Calculations on HfCp2Cl2 adsorbed on α-cristobalite SiO2(101) with 4.9 single silanols per nm² (molecular adsorption, coverage 0.61 nm⁻²) with ωB97M-V//r²SCAN+rVV10 (remark: the same calculation in r2SCAN+rVV10 missed its lab check) yield an E_ads (negative for stable adsorption) of -0.97 eV.